## CaHf2O6Pb in P4/mmm, #123, keeping the CaPbTi2O6 lattice
DFT-PBE results
remark: doubtful
hole mass (harmonic mean over directions): 1.752 m_e

## Mg6S7Zn in R-3m, #166, +2% [0001] uniaxial strain, lateral dimensions fixed
r2SCAN+D3(BJ) results
hole mass (harmonic mean over directions): 0.994 m_e

## F4KMgNa in I4mm, #107
PBE+rVV10L results
remark: doubtful
hole mass (harmonic mean over directions): 4.000 m_e

## WMo3S2Se6 in Cm, -4.5% biaxial strain in the (100) plane, other dimensions held
r2SCAN+D3(BJ) results
remark: doubtful
hole mass (harmonic mean over directions): 1.371 m_e

## MoSSe in P-6m2, +1.2% biaxial strain in the (0001) plane
PBE+D3(BJ) results
hole mass (harmonic mean over directions): 0.725 m_e
energy relative to the unstrained cell: 3.759 meV/atom
mean in-plane stress, positive in tension: 2.888 GPa

## w-aluminum nitride, -0.5% [0001] uniaxial strain
DFT (r2SCAN) results
hole mass (harmonic mean over directions): 0.681 m_e

## GaN5Sr6 in P6_3/mcm, #193, under biaxial strain of +2% in the (0001) plane
DFT-PBEsol results
hole mass (harmonic mean over directions): 2.270 m_e
energy relative to the unstrained cell: 7.725 meV/atom
mean in-plane stress, positive in tension: 3.025 GPa

## YScAl2N4 in Pmm2
LAK results
hole mass (harmonic mean over directions): 0.443 m_e

## La3O6Y in P3m1, #156, -3% [1-100] uniaxial strain, lateral dimensions fixed
DFT-PBE results
remark: doubtful
hole mass (harmonic mean over directions): 2.226 m_e

## Ge2Sc2Te5 in P-3m1, #164, pressurized to 6 GPa
rev-vdW-DF2 results
remark: doubtful: the gap is so narrow that the bands may be inverted
hole mass (harmonic mean over directions): 0.234 m_e

## ordered Ba0.5Sr0.5TiO3 in Amm2, #38
r2SCAN+rVV10 results
remark: doubtful
hole mass (harmonic mean over directions): 1.205 m_e

## LiYPCl in R3m, +2.25% biaxial strain in the (0001) plane
PBE+D3(BJ) results
hole mass (harmonic mean over directions): 2.448 m_e
energy relative to the unstrained cell: 6.679 meV/atom
mean in-plane stress, positive in tension: 2.372 GPa